DFT results

Task: estimate the r2SCAN meta-GGA result for Li4BeN2 (space group Immm).
Answer: volume 11.5 Å³/atom

Task: estimate the r2SCAN meta-GGA result for Ba2AuAs (space group Amm2).
Answer: volume 33.6 Å³/atom

Q: What does r2SCAN meta-GGA give for SrOs2As2 (space group I4/mmm) (no spin)?
A: The volume is 20.2 Å³/atom.

Q: What does r²SCAN0 give for Si2O3(SO4) (space group C2)?
A: The volume is 14.5 Å³/atom.